| formula | system | method | remark | result |
|---|---|---|---|---|
| amorphous In-Ga-Zn oxide (In:Ga:Zn = 3:1:1) | O atom (neighbours Ga at 1.84 Å (which has 3 O), In at 2.10 Å (6 O), In at 2.17 Å (5 O); 3.07 Å from the defect) at an O vacancy with one H 2.9 Å away (charge 0; as H on metal; the missing O was bonded to 2 In, 1 Ga and 1 Zn; the metals nearest to the vacant site are Ga at 1.6 Å, In at 2.2 Å, In at 2.3 Å, Zn at 2.4 Å and Ga at 3.2 Å) | HSE06 on r2SCAN geometries | not checked against measurements; a learned potential made the glass; the structure isn't a minimum in HSE06; it may ionize in a larger cell; this form is never the stable one in HSE06 | isotropic component of the ¹⁷O hyperfine tensor -42.5 MHz; principal ¹⁷O HFCC (smallest in magnitude) -32.5 MHz; ¹⁷O hyperfine principal value (intermediate in magnitude) -32.8 MHz; largest-magnitude principal value of the ¹⁷O hyperfine tensor -62.1 MHz |
| hydroxylated monoclinic HfO2(-111), with 2.3 terminal OH, 2.3 bridging OH and 2.3 H2O per nm² | C atom (bonded to H, N and C; one of 2 alike) of intact adsorbed pyridine, coverage 0.76 per nm² | PBEsol ΔSCF on r2SCAN+rVV10 geometries | not checked against measurements | ΔE_B(C 1s) vs. C bonded to H, N and C in gas-phase pyridine -0.37 eV |